A Ga atom (bonded to 5 O; 3.88 Å from the defect) at an O vacancy (charge +2; the missing O was bonded to 1 In and 2 Ga; nearest metals Ga at 1.7 Å, Ga at 2.0 Å, In at 2.5 Å, Ga at 3.0 Å and Ga at 3.0 Å) in a-In-Ga-O (cation ratio In:Ga = 1:2) was studied in r²SCAN (remark: not checked against measurements; a learned potential made the glass; without the cell's charged background, about 0.2 eV higher per unit of positive charge; with the core hole its sign may differ), where its initial-state Ga 1s binding-energy shift (relative to its element's mean in the defect-free film) equals 0.10 eV and its initial-state Ga 1s binding-energy shift (relative to the same atom without the defect) equals 0.31 eV.

Within r²SCAN, a Ga atom (bonded to 5 O; 3.59 Å from the defect) at an O vacancy holding one H (charge -1; as H on metal; the missing O was bonded to 2 Ga and 1 Zn; nearest metals Ga at 1.6 Å, Zn at 1.8 Å, Ga at 3.1 Å, Zn at 3.4 Å and Ga at 3.5 Å) in a-Ga-Zn-O (cation ratio Ga:Zn = 2:1) (remark: not checked against measurements; a learned potential made the glass; metals trap two of the electrons; without the cell's charged background, about 0.2 eV higher per unit of positive charge; with the core hole its sign may differ) is found to have an initial-state Ga 1s binding-energy shift (relative to its element's mean in the defect-free film) of -0.08 eV and an initial-state Ga 1s binding-energy shift (relative to the same atom without the defect) of -0.05 eV.

Within r²SCAN, a Ga atom (bonded to 5 O; 3.51 Å from the defect) at an O vacancy with one H 4.1 Å away (charge +1; as H on metal; the missing O was bonded to 3 Ga; the metals nearest to the vacant site are Ga at 2.2 Å, Ga at 2.6 Å, Ga at 2.9 Å, Ga at 3.1 Å and Ga at 3.1 Å) in a-In-Ga-O (cation ratio In:Ga = 1:5) (remark: not checked against measurements; a learned potential made the glass; without the cell's charged background, about 0.2 eV higher per unit of positive charge; with the core hole its sign may differ) is found to have an initial-state Ga 1s binding-energy shift (relative to its element's mean in the defect-free film) of -0.22 eV and an initial-state Ga 1s binding-energy shift (relative to the same atom without the defect) of -0.35 eV.